Computed values

1. Ruddlesden-Popper-type Ba2ZrO4, 0% biaxially strained (001) film, P42/ncm structure, axes as in the high-symmetry RP parent cell, a ≤ b: PBEsol (remark: not checked against measurements; functionals give different space groups) a-axis length 4.175 angstrom, cell length b 4.175 angstrom, c-axis lattice constant 13.321 angstrom, cell volume per formula unit 116.10 Å³, mean interoctahedral B–X–B bond angle 177.5 °
2. cubic BP, As-for-P substitution, neutral point defects, number density 1·10²⁰ cm⁻³: HSE06 (partly with r2SCAN force constants) + T-matrix and Boltzmann transport (remark: the same calculation in r2SCAN missed its lab check) κ_lat at 300 K with boundary scattering (L = 20 nm) 28.8 W/(m·K), κ_lat at 300 K with boundary scattering (L = 100 nm) 66.6 W/(m·K), κ_lat at 300 K with boundary scattering (L = 1000 nm) 121 W/(m·K)
3. Y–Ce co-doped polar o-phase ZrO2 (Pca2_1) with Y on 6.25% and Ce on 3.12% of cation sites, compensated by vacancies on 1.56% of O sites, zero stress, single Zr29Y2CeO63 SQS, homogeneous polarization switching via Pbcm, O ions crossing the cation planes: LDA (remark: the same calculation in r2SCAN+rVV10 missed its lab check; real films switch at far lower fields) Ec (intrinsic, max. path slope, forward) 14.5 MV/cm, Ec,int from the path's maximum slope, backward direction 17.0 MV/cm
4. amorphous In-Ga-Zn-O (In:Ga:Zn = 2:3:1), Ga atom (bonded to 4 O at 1.83 to 1.96 Å), pristine structure from quench run 2: LAK on r2SCAN geometries (remark: such values missed their lab check; a learned potential made the glass) gallium-71 quadrupolar coupling C_Q 28.4 MHz
5. glassy InGaZnO4, O atom (bonded to 3 In and 1 Ga at 1.90 to 2.28 Å), pristine structure from quench run 2: LAK on r2SCAN geometries (remark: such values missed their lab check; a learned potential made the glass) ¹⁷O C_Q 3.02 MHz
6. zinc-blende SiGe (F-43m), interstitial Mn, an ordered alloy, net spin 4 μB at charge +1 and 3 μB at charge 0: DD-r2SCAN (remark: the spin is unsure; such values missed their lab check) vertical emission energy for radiative capture of an electron by the defect in charge state +1 0.19 eV, vertical absorption energy for exciting an electron from the defect at charge 0 to the conduction band 0.38 eV, vertical transition energy for radiative hole capture, initial charge state 0 0.72 eV, vertical photoionization energy for hole emission from charge state +1 0.91 eV
7. amorphous SiO2 with 4.1 OH per nm², reaction Ru(dmbd)(CO)3 → Ru(dmbd)(CO)2* + CO (Ru(dmbd)(CO)3 = tricarbonyl(2,3-dimethylbutadiene)ruthenium) at a full inhibitor layer of butylphosphonic acid (bound by BuPO3H2 + OH* → PC4H10O3* + H2O; 3.4 per nm²), 1.45 nm² cell, gas at 10 Pa: transition-state theory on r2SCAN+rVV10 (remark: not checked against measurements; from a constrained structure, not a true saddle; one patch of a glass that a learned potential made; the slab has a lower form; with estimated vibrations) log10(A / s⁻¹) for the reaction from the adsorbed state at 250 °C 13.6, decadic logarithm of the rate coefficient in s⁻¹ for reaction out of the adsorbed state at 250 °C -34.7
8. amorphous In-Ga-Zn-O (In:Ga:Zn = 1:4:1), O atom (bonded to 2 Ga and 1 Zn; to 1 In, 1 Ga and 2 Zn without the defect; 3.48 Å from the defect) at an O vacancy (charge +2; the missing O was bonded to 1 In and 2 Ga; nearest metals Ga at 2.6 Å, In at 2.7 Å, Ga at 3.1 Å, Ga at 3.3 Å and Zn at 3.4 Å): r2SCAN (remark: such values missed their lab check; a learned potential made the glass; includes a lasting rearrangement of the glass) ¹⁷O C_Q -5.65 MHz, η (EFG) 0.86
9. hexagonal CSi (P63mc, No. 186), polytype 4H, unconfined compression, loading axis [2-1-10]: r2SCAN (remark: past the first instability in r2SCAN) σ_true (compression positive) at compressive strain ε = 18% 145.2 GPa, σ_true (compression positive) at compressive strain ε = 20% 151.3 GPa, σ_true (compression positive) at compressive strain ε = 21% 148.5 GPa, σ_true (compression positive) at compressive strain ε = 22% 137.7 GPa
10. orthorhombic barium nickel silicide (BaNi2Si2) (Cmcm, No. 63), r2SCAN-optimized geometry with lattice parameters b < a < c: HSE06 Sharvin conductance per unit area through the (001) plane 0.264 ×10¹⁵ S/m², Sharvin conductance per unit area through the (100) plane 0.251 ×10¹⁵ S/m², Sharvin conductance per unit area through the (010) plane 0.279 ×10¹⁵ S/m², Sharvin conductance per unit area through the (110) plane 0.268 ×10¹⁵ S/m², Sharvin conductance per unit area through the (101) plane 0.274 ×10¹⁵ S/m², Sharvin conductance per unit area through the (011) plane 0.305 ×10¹⁵ S/m²
11. CO adsorbed on Co(0001): detailed balance with unit sticking on r2SCAN+rVV10//rev-vdW-DF2 (remark: the same calculation in rev-vdW-DF2 missed its lab check on binding energies) log10 of the desorption rate constant in s⁻¹ at 200 °C -1.8, log10 of the desorption rate constant in s⁻¹ at 300 °C 1.2, log10 of the desorption rate constant in s⁻¹ at 400 °C 3.3
12. the aqueous cleavage of the Si-Si bond of SiH(OH)-SiH2 in the ring SiH(OH)(SiH2)3 (a cluster model of amorphous silicon) by OH⁻, 3 further explicit waters, etchant at 1 mol/L, associative path: LC-ωPBE-D3(BJ)/SMD//B3LYP-D4 (remark: this method missed its lab check) ΔG of the product complex vs. separated reactants (25 °C) -140.9 kJ mol⁻¹
13. gas-phase reaction HfCp(NMe2)3 → HfCpH(NMe2)2 + MeN=CH2: ωB97M-V//PBE0-D3(BJ) (remark: not checked against measurements) reaction enthalpy at 298 K 178.1 kJ mol⁻¹, reaction Gibbs free energy at 298 K and 1 bar 127 kJ mol⁻¹, reaction Gibbs free energy at 500 K and 1 bar 90 kJ mol⁻¹, reaction Gibbs free energy at 700 K and 1 bar 54 kJ mol⁻¹
14. bare W(110), reaction HfCpCl3 → C5H4Cl3Hf* + H* (by C-H scission; HfCpCl3 = trichloro(cyclopentadienyl)hafnium) at a full inhibitor layer of acetylacetone (enol) (bound by Hacac → C5H7O2* + ½ H2; 2.7 per nm²), 1.48 nm² cell: r2SCAN+rVV10 (remark: not checked against measurements) transition-state energy referenced to the reactants at infinite separation 2.44 eV, Ea from the adsorbed state 3.01 eV, increase in TS energy caused by the inhibitor, relative to the uninhibited surface, each at its best site 5.34 eV, final-state energy with products adsorbed, relative to reactants at infinite separation 1.57 eV
15. CaF2 (Fm-3m), interstitial F, charge -1, atom: Ca with 9 F at 2.34 to 2.59 Å, 2.6 Å from the defect: HSE06 ΔSCF on r2SCAN geometries (remark: such values missed their lab check, which had only other elements) ΔEB(Ca 2p) relative to the perfect crystal -0.43 eV
16. amorphous In-Zn-O with In:Zn = 2:1, H atom (neighbours Zn at 1.78 Å (which has 3 O), In at 1.88 Å (4 O); nearest O at 2.63 and 2.73 Å) at an O vacancy holding two H (charge 0; as two H on metals; the missing O was bonded to 2 In and 2 Zn; nearest metals In at 2.1 Å, Zn at 2.2 Å, Zn at 2.3 Å, In at 2.3 Å and Zn at 3.3 Å): LAK on r2SCAN geometries (remark: such values missed their lab check, which had only other elements; a learned potential made the glass) ²H QCC (C_Q) 0.060 MHz, η (EFG) 0.26